Calculations on an O atom (bonded to 2 In and 2 Zn; 3.25 Å from the defect) at interstitial H (charge -1; as H on metal; nearest metals Zn at 1.7 Å, In at 2.1 Å, Zn at 2.3 Å, Ga at 2.6 Å and In at 3.2 Å) in a-In–Ga–Zn–O with cation ratio In:Ga:Zn = 1:1:2 with HSE06 on r²SCAN geometries (remark: such values missed their lab check; a learned potential made the glass; usually not the lowest form at this charge) yield a quadrupole coupling C_Q of ¹⁷O of -3.83 MHz.
Calculations on an O atom (bonded to 1 Ga and 3 Zn at 1.93 to 2.09 Å) in amorphous In-Ga-Zn oxide (In:Ga:Zn = 4:2:3) (defect-free, quenched sample 1) with r²SCAN with semicore states (remark: such values missed their lab check; a learned potential made the glass) yield a quadrupole coupling C_Q of ¹⁷O of 4.33 MHz.